Calculated properties

| formula | symmetry | theory | result |
|---|---|---|---|
| AlSb$_2$Te$_2$BrCl$_4$ | C2/c | HSE06 | computed E$_g$ 1.16 eV |
| Gd3AsSe2 | Immm | HSE06 | computed E$_g$ 0.00 eV |
| Na$_3$Am$_2$(BO$_3$)$_3$ | Amm2 | r²SCAN | mean Bader atomic volume of sodium 8.8 Å3; mean Bader atomic volume of americium 16.7 Å3; mean Bader atomic volume of boron 1.7 Å3; mean Bader atomic volume of oxygen 15.3 Å3 |
| Ba$_3$Lu$_2$OsO$_9$ | P-3m1 | r²SCAN | electron occupation of the 5p subshell per barium atom 5.9; barycentre of the filled part of the Ba 5p band referenced to the Fermi energy -11.93 eV; electron occupation of the 5d subshell per lutetium atom 1.3; barycentre of the filled part of the Lu 5d band referenced to the Fermi energy -3.20 eV; electron occupation of the 4f subshell per lutetium atom 14; barycentre of the filled part of the Lu 4f band referenced to the Fermi energy -2.24 eV |
| DyNiGa | Pnma | r²SCAN | CIELAB lightness L* 78; a* 1; CIELAB b* 7; CIELAB chroma 7 |
| MgZnTe$_2$ | R3m | r²SCAN+rVV10 shifted to the HSE06 gap | long-wavelength refractive index 2.49; high-frequency dielectric constant 6.21; index of refraction n for 589 nm light 2.71; birefringence in the long-wavelength limit 0.022; optical anisotropy Δn (589 nm) 0.057; photon energy at which the direct absorption coefficient reaches 1 μm⁻¹ 2.39 eV |
| Sr$_2$Ag$_4$In$_5$ | Immm | r²SCAN | plasma frequency 4.78 eV; Fermi velocity v$_F$ (rms) 7.64 ×10⁵ m/s; interconnect figure of merit ρλ 17.5 ×10⁻¹⁶ Ω m²; lowest plasma frequency ω$_p$ 4.41 eV; largest principal value of ω$_p$ 5.09 eV; product of bulk resistivity and mean free path (ρ$_{0λ}$) along the optimal axis 16.4 ×10⁻¹⁶ Ω m² |
| La$_7$Sn$_3$ | C2/m | r²SCAN | bulk resistivity times mean free path along the axis where the product is largest 37.5 ×10⁻¹⁶ Ω m² |
| NaAcFeH$_6$ | P3m1 | r²SCAN | nearest-neighbour Fe–H distance 1.60 angstrom; nearest-neighbour Na–H distance 2.34 angstrom; nearest-neighbour Ac–H distance 2.50 angstrom |
| YMg5Ir | Cmcm | r²SCAN | bulk modulus K 57 GPa |
| LaScIr | P4/nmm | r²SCAN | unscreened Drude ħω_p 4.28 eV; minimum Drude plasma frequency over polarization directions 3.81 eV; lowest volume plasmon energy E$_p$ 12.22 eV; absorptance averaged over the solar spectrum in the opaque limit 47 %; light transmittance τ$_v$ of a 10 nm layer 35 %; hyperbolic spectral bandwidth Δ(ħω) 0.00 eV |
| Y$_4$RuPt | C2/c | r²SCAN | V/N 25.6 Å3/atom |
| BaHf(AsO$_4$)$_2$ | C2/m | r²SCAN | bulk modulus K 53 GPa |
| Mg$_2$InNbN$_4$ | Pmn2$_1$ | r²SCAN | mean Bader atomic volume of magnesium 5.3 Å3; mean Bader atomic volume of indium 15.2 Å3; mean Bader atomic volume of niobium 11.7 Å3; mean Bader atomic volume of nitrogen 18.0 Å3 |
| BaAg$_2$TiSe$_3$S | P1 | r²SCAN+rVV10 | elastic constant C$_{24}$ -1.7 GPa; elastic constant C$_{25}$ 1.6 GPa; elastic constant C$_{26}$ -0.6 GPa; elastic constant C$_{34}$ -4.2 GPa; elastic constant C$_{35}$ 4.7 GPa; elastic constant C$_{36}$ 1.2 GPa |
| CsRbPb$_2$Sb$_2$ | P3m1 | r²SCAN+rVV10 | nearest-neighbour Pb–Sb distance 3.01 angstrom; nearest-neighbour Rb–Sb distance 3.59 angstrom; nearest-neighbour Cs–Sb distance 3.72 angstrom |